Simulation summary

ordered RbLiTe$_{0.25}$Se$_{0.75}$ in I4mm by mBEEF → alloy formation enthalpy from the P4/nmm parent compounds RbLiTe and RbLiSe 10.47 meV atom⁻¹
ordered RbLiTe$_{0.5}$Se$_{0.5}$ in Imma by WC (remark: doubtful: it includes the strain energy of another functional's geometry) → alloy formation enthalpy from the P4/nmm parent compounds RbLiTe and RbLiSe 10.64 meV atom⁻¹